Al6 As7 Ga1 (space group R3) by HSE06 => calculated widest gap near the Fermi level 2.088 eV, calculated gap between filled and empty levels 2.088 eV
I2 Rb1 Tl1 (space group R-3m), Pb substituting for Tl (Pb(Tl)), sublattice concentration 1/7 by HSE06 => calculated widest gap near the Fermi level 2.781 eV, calculated gap between filled and empty levels 0.883 eV, net spin moment of the cell 1 μB
Cu2 O2 Sc1 Se2 Y1 (space group P4mm) by HSE06 => calculated widest gap near the Fermi level 2.144 eV, calculated gap between filled and empty levels 2.144 eV
O6 Sr2 Ti1 Zr1 (space group I4/m), neutral Sr vacancy (V(Sr)), 30 atoms/cell by r2SCAN => calculated widest gap near the Fermi level 2.960 eV, calculated gap between filled and empty levels 0.000 eV
Cu2CdSnS3Se (space group Cm), Sb substituting for Sn, 1 in 4 by HSE06 => calculated widest gap near the Fermi level 0.410 eV, calculated gap between filled and empty levels 0.000 eV
Al5 As3 Ga1 Sb3 (space group P3m1) by PBE0 => calculated widest gap near the Fermi level 1.396 eV, calculated gap between filled and empty levels 1.396 eV
Cd4 Mg2 S3 Se3 (space group P2/m), neutral Cd vacancy (V(Cd)) (site 2 of 3), 24 atoms/cell by mBEEF => calculated widest gap near the Fermi level 1.008 eV, calculated gap between filled and empty levels 0.000 eV
ScOBr, Lu substituting for Sc in a sheet, 1 in 8 by HSE06 => calculated widest gap near the Fermi level 4.860 eV, calculated gap between filled and empty levels 4.860 eV